Compound & Symmetry & System & Functional & Result \\
\hline
IrCo3Ni & No. 160 & (11-20) slab, film thickness 6.4 Å & PBEsol & mean distance to the closest neighbouring atom 2.372 Å; z_max − z_min of the slab's atomic positions 5.120 Å; minimum atomic pair distance r_min 2.307 Å \\
AcSCl & No. 216 & (110) slab, film thickness 12.3 Å & HSE06 & mean distance to the closest neighbouring atom 2.965 Å; z_max − z_min of the slab's atomic positions 10.53 Å; minimum atomic pair distance r_min 2.861 Å \\
AuAg4 & - & (001)-oriented film, ~10 Å thick ({100} of the parent cubic lattice), outermost Ag replaced by Pd & PBEsol & mean distance to the closest neighbouring atom 2.787 Å; height difference Δz between the highest and lowest atoms 7.892 Å; nearest-neighbour distance from a substitution site to the rest of the slab 2.770 Å \\
IrBiSe & No. 198 & (001) slab, film thickness 6.3 Å & HSE06 & mean distance to the closest neighbouring atom 2.497 Å; z_max − z_min of the slab's atomic positions 4.808 Å; minimum atomic pair distance r_min 2.405 Å \\